{"formula": "monoclinic HfO2", "sg": "P21/c", "case": "Sc on Hf's site next to a vacancy of O, charge 0, spin 1/2, on the O site with 3 Hf at a mean 2.08 Å, about C1 symmetry, nucleus: O with 3 Hf at 2.05 to 2.11 Å, 2.11 Å from the atom with the most spin", "xc": "r2SCAN on HSE06 geometries", "remark": "in a test radical the isotropic part was over 25% off the all-electron value", "Fermi contact hyperfine coupling a_iso of ¹⁷O [MHz]": -8.14, "axial component of the ¹⁷O hyperfine tensor, (A∥ − A_iso)/2 [MHz]": -3.37}